Computed values

At the r2SCAN level, Hf4Fe4Ge7 (I4/mmm) shows a bulk modulus of 140 GPa.
According to PBEsol, Nd2Ni2Sn (Immm, #71) has a bulk modulus of 88 GPa.
At the r2SCAN level, a (101)-oriented Si2BP surface (I-42d, #122) shows a surface energy of 1.8 J/m2.
At the a learned potential, on a structure that the potential relaxed and DFT didn't level, La2Sc2HfN5 (R-3m, #166) shows a volume by a learned potential, on a structure that it relaxed and DFT didn't of 13.71 Å³ per atom, a formation energy by a learned potential, on a structure that it relaxed and DFT didn't of -1.736 eV per atom and an energy above rivals by a learned potential, on a structure that it relaxed and DFT didn't of 113 meV per atom.